Computed values

amorphous In-Zn-O with In:Zn = 5:1, O atom (bonded to 4 In at 2.12 to 2.43 Å), non-defective cell, melt-quench realization 4 / LAK on r²SCAN geometries (remark: such values missed their lab check; a learned potential made the glass) / ¹⁷O quadrupole coupling C_Q (eQV_zz/h) 1.41 MHz
amorphous In2O3 (a-In2O3), O atom (bonded to 4 In at 2.10 to 2.34 Å) (the lower in coupling of 2 such), non-defective cell, melt-quench realization 6 / LAK on r²SCAN geometries (remark: such values missed their lab check; a learned potential made the glass) / ¹⁷O quadrupole coupling C_Q (eQV_zz/h) -1.35 MHz